Simulation summary

thermal ALD of MoSi2 on Si-terminated hexagonal MoSi2(10-11) from MoCl5, then SiH2I2, doses: 10 Pa for 2 s then 100 Pa for 10 s, with 5 s purges | a mean-field microkinetic model on optB88-vdW//rev-vdW-DF2 (worse than guessing on published processes) (remark: this model missed its lab check; some by-products' volatility is assumed; saturation is unsure, as dense layers rebuild the surface; no growth of MoSi2, with solid MoCl2 favoured; that may be false, as this functional puts deposition too far uphill) | net Mo growth per cycle at 100 °C: 0.00 atoms/nm² | net Si growth per cycle at 100 °C: -0.021 atoms/nm² | net Mo growth per cycle at 200 °C: 0.00 atoms/nm² | net Si growth per cycle at 200 °C: -0.010 atoms/nm²